First-principles data

Formula  System  Theory  Remark  Result
amorphous SiO2 with 4.1 OH/nm²  reaction C3H9Si* + H2 → C3H10Si + H* at a full inhibitor layer of (dimethylamino)trimethylsilane (bound by SiMe3(NMe2) + H* → SiC3H9* + C2H7N; 2.8 per nm²), 10 Pa gas pressure, 1.45 nm² cell  transition-state theory on optB88-vdW//r²SCAN+rVV10  r2SCAN+rVV10 missed its lab check on layers' densities and losses; one patch of a glass that a learned potential made; the slab has a lower form  E_a(from adsorbed state, 250 °C) in the Arrhenius rate law 2.45 eV; log k (base 10, k in s⁻¹) for the surface reaction from the adsorbed state at 250 °C -14.6; log10(k_rev/s⁻¹) at 250 °C -3.0; log10 of the first-order rate constant for desorption of the gaseous product in s⁻¹ at 250 °C 11.6; log10 of the reaction probability per surface collision at 250 °C -26.2
amorphous Si3N4 with 4.3 NH2 and 4.3 NH per nm²  reaction [C5H9O2]* + Ru(EtCp)2 → EtCp* + [C5H9O2]Ru(EtCp) (Ru(EtCp)2 = bis(ethylcyclopentadienyl)ruthenium) at a full inhibitor layer of pivalic acid (bound by tBuCOOH + NH2* → C5H9O2* + NH3; 3.4 per nm²), 1.16 nm² cell, gas at 10 Pa  transition-state theory on optB88-vdW//r²SCAN+rVV10  not checked against measurements; from a constrained structure, not a true saddle; its edge-sharing tetrahedra may be unusually reactive; one patch of a glass that a learned potential made; other bonds change too; the slab has a lower form; with estimated vibrations  E_a(from adsorbed state, 250 °C) in the Arrhenius rate law 9.13 eV; log k (base 10, k in s⁻¹) for the surface reaction from the adsorbed state at 250 °C -75.0; log10 of the reaction probability per surface collision at 250 °C -86.2
bare W(110)  reaction Hf(NMe2)4 → C8H23HfN4* + H* (by C-H scission; Hf(NMe2)4 = tetrakis(dimethylamido)hafnium) at a full inhibitor layer of ethanol (bound by EtOH → C2H5O* + ½ H2; 6.7 per nm²), 1.48 nm² cell, gas at 10 Pa  transition-state theory on optB88-vdW//r²SCAN+rVV10  not checked against measurements; an unconfirmed saddle; the inhibitors move aside, over an unknown barrier; with estimated vibrations  E_a(from adsorbed state, 250 °C) in the Arrhenius rate law 2.18 eV; log k (base 10, k in s⁻¹) for the surface reaction from the adsorbed state at 250 °C -12.5; log10 of the reaction probability per surface collision at 250 °C -23.8
Ru(0001) (clean surface)  reaction Ru(EtCp)2 → C14H17Ru* + H* (by C-H scission; Ru(EtCp)2 = bis(ethylcyclopentadienyl)ruthenium) at a full inhibitor layer of hexanethiol (bound by HexSH → C6H13S* + ½ H2; 5.7 per nm²), 10 Pa gas pressure, 1.57 nm² cell  transition-state theory on optB88-vdW//r²SCAN+rVV10  not checked against measurements; a structure isn't fully relaxed; from a constrained structure, not a true saddle; the inhibitors move aside, over an unknown barrier; with estimated vibrations  E_a(from adsorbed state, 250 °C) in the Arrhenius rate law 6.47 eV; log k (base 10, k in s⁻¹) for the surface reaction from the adsorbed state at 250 °C -49.5; log10 of the reaction probability per surface collision at 250 °C -63.3
amorphous HfO2 with 6.7 OH/nm²  reaction [C6H6N]* + Hf(MeCp)2Me2 → Me* + [C6H6N]Hf(MeCp)2Me (Hf(MeCp)2Me2 = dimethylbis(methylcyclopentadienyl)hafnium) at a full inhibitor layer of aniline (bound by aniline + OH* → C6H6N* + H2O; 4.2 per nm²), less one molecule per cell,, 10 Pa gas pressure, 1.19 nm² cell  transition-state theory on HSE06-D3(BJ)//r²SCAN+rVV10  not checked against measurements; from a constrained structure, not a true saddle; one patch of a glass that a learned potential made; with estimated vibrations  E_a(from adsorbed state, 250 °C) in the Arrhenius rate law 1.84 eV; log k (base 10, k in s⁻¹) for the surface reaction from the adsorbed state at 250 °C -6.5; log10(k_rev/s⁻¹) at 250 °C -2.4; log10 of the reaction probability per surface collision at 250 °C -17.2
TiN(111) capped by 1 ML O in the next-layer N positions, with one in three O bearing H  reaction O-H* + MoOCl4 → O-MoOCl3* + HCl, 10 Pa gas pressure, 0.93 nm² cell  transition-state theory on optB88-vdW//r²SCAN+rVV10  r2SCAN+rVV10 missed its lab check on sticking probabilities; a lower path may exist; includes a rearrangement of the surface; with estimated vibrations  E_a(from adsorbed state, 250 °C) in the Arrhenius rate law 0.62 eV; log k (base 10, k in s⁻¹) for the surface reaction from the adsorbed state at 250 °C 7.9
Cu(111) (clean surface)  reaction HBpin → B(pin)* + H* (HBpin = pinacolborane), 10 Pa gas pressure, 0.88 nm² cell  transition-state theory on r²SCAN+rVV10  this method missed its lab check on sticking probabilities  E_a(from adsorbed state, 250 °C) in the Arrhenius rate law 0.25 eV; log10 of the first-order pre-exponential factor for reaction of the adsorbed species in s⁻¹ at 250 °C 13.0; log k (base 10, k in s⁻¹) for the surface reaction from the adsorbed state at 250 °C 10.6; log10(k_rev/s⁻¹) at 250 °C 9.3; log10 of the reaction probability per surface collision at 250 °C -0.2
amorphous Al2O3 with 7.2 OH/nm²  reaction O-H* + MoO2Cl2 → O-MoO2Cl* + HCl at a full inhibitor layer of pyrrole (bound by pyrrole + OH* → C4H4N* + H2O; 2.7 per nm²), 10 Pa gas pressure, 1.11 nm² cell  transition-state theory on optB88-vdW//r²SCAN+rVV10  not checked against measurements; one patch of a glass that a learned potential made; the slab has a lower form; with estimated vibrations  E_a(from adsorbed state, 400 °C) in the Arrhenius rate law 1.20 eV; log k (base 10, k in s⁻¹) for the surface reaction from the adsorbed state at 400 °C 4.3; log10(k_rev/s⁻¹) at 400 °C 9.9; log10 of the first-order rate constant for desorption of the gaseous product in s⁻¹ at 400 °C 13.1; log10 of the reaction probability per surface collision at 400 °C -4.7